When a lithium atom occupying a copper lattice site in Mg$_4$CuO$_5$ (space group I4/mmm) (on 1 of 5 sublattice sites) is calculated with r2SCAN+D3(BJ), the density of states N(E) averaged over approximately E$_F$ ± 0.4 eV is 0.070 states/eV per atom, the spin polarization P close to the Fermi level is -85.29 %, the net magnetic moment of the simulation cell (spin only) is 5 Bohr magnetons and the maximum local spin moment is 0.766 Bohr magnetons.
When a neutral O vacancy in Sr3MgO (space group Pm-3m) (40-atom cell) is calculated with v2-sregTM, the density of states N(E) averaged over approximately E$_F$ ± 0.4 eV is 0.772 states/eV per atom.
We ran r2SCAN on Ga substituting for Zn (site 1 of 3) in Ba2MgAg3Zn4 (space group C222) (1 in 12) and found that its density of states N(E) averaged over approximately E$_F$ ± 0.4 eV is 0.562 states/eV per atom.
When Nb5C4N (space group R-3m) is calculated with HSE06, the density of states N(E) averaged over approximately E$_F$ ± 0.4 eV is 0.309 states/eV per atom.
We ran rVV10 on HfNbPtS$_6$ (space group P3m1) and found that its density of states N(E) averaged over approximately E$_F$ ± 0.4 eV is 0.268 states/eV per atom.
When Hf5Sn3 (space group P63/mcm) is calculated with HSE06, the density of states N(E) averaged over approximately E$_F$ ± 0.4 eV is 0.430 states/eV per atom.
When Cd substituting for Pd in Y3PdAg2 (space group P-3m1) (1 in 6) is calculated with HISS, the density of states N(E) averaged over approximately E$_F$ ± 0.4 eV is 0.537 states/eV per atom.
When a bismuth atom occupying an indium lattice site (site 2 of 2) in indium antimonide-IV (space group Cmcm) (on 1 of 12 sublattice sites) is calculated with HSE03, the density of states N(E) averaged over approximately E$_F$ ± 0.4 eV is 0.330 states/eV per atom.
We ran LDA on a neutral iron-on-aluminum antisite defect (next to 6 Co and 2 Fe) in FeCo$_5$Al$_6$ (space group Cmmm) (36 atoms per supercell) and found that its density of states N(E) averaged over approximately E$_F$ ± 0.4 eV is 0.496 states/eV per atom, its spin polarization P close to the Fermi level is 1.19 %, its net magnetic moment of the simulation cell (spin only) is 4.197 Bohr magnetons and its maximum local spin moment is 2.523 Bohr magnetons.
We ran rev-vdW-DF2 on Hf₃SSeTe₄ (space group P3m1) and found that its density of states N(E) averaged over approximately E$_F$ ± 0.4 eV is 0.228 states/eV per atom.
When Se substituting for N in Ti2N (space group P-3m1) (1 in 9) is calculated with r2SCAN+D3(BJ)-ATM, the density of states N(E) averaged over approximately E$_F$ ± 0.4 eV is 0.682 states/eV per atom.
We ran PBEsol on a magnesium atom occupying a scandium lattice site in C14 Laves phase ScTc$_2$ (space group P6$_3$/mmc) (on 1 of 12 sublattice sites) and found that its density of states N(E) averaged over approximately E$_F$ ± 0.4 eV is 0.882 states/eV per atom.
When Ti$_2$Al$_2$Hf$_2$C$_5$ (space group R-3m) is calculated with HSE06, the density of states N(E) averaged over approximately E$_F$ ± 0.4 eV is 0.198 states/eV per atom.
When MnAu$_4$Al$_2$ (space group I4/mmm) is calculated with LDA, the density of states N(E) averaged over approximately E$_F$ ± 0.4 eV is 0.444 states/eV per atom and the maximum local spin moment is 3.262 Bohr magnetons.
We ran HISS on a cobalt atom occupying a nickel lattice site (next to 3 B and 10 Ni) in trinickel boride (space group P1) (on 1 of 24 sublattice sites) (remark: doubtful: the cells may differ in a second way, such as a distortion that only some of them made, so their differences needn't come from the stated change) and found that its density of states N(E) averaged over approximately E$_F$ ± 0.4 eV is 0.265 states/eV per atom, its spin polarization P close to the Fermi level is -5.40 %, its net magnetic moment of the simulation cell (spin only) is 11.03 Bohr magnetons and its maximum local spin moment is 1.808 Bohr magnetons.
When Pt8TeSe7 (space group R3m) is calculated with SG4, the density of states N(E) averaged over approximately E$_F$ ± 0.4 eV is 0.493 states/eV per atom.